DFT results

formula, theory, result
CHCHCHCHCHCHCCH adsorbed on Al-terminated θ-CuAl2(001), rev-vdW-DF2, shortest bond from adsorbate C to surface Al 2.00 Å; longest C-C bond length within the adsorbate 1.53 Å
cyclo-[C(CHC)CCCHCH] on Al-terminated RuAl(100), rev-vdW-DF2, shortest bond from adsorbate C to surface Al 1.94 Å; shortest bond from adsorbate C to surface Ru 2.34 Å; longest C-C bond length within the adsorbate 1.47 Å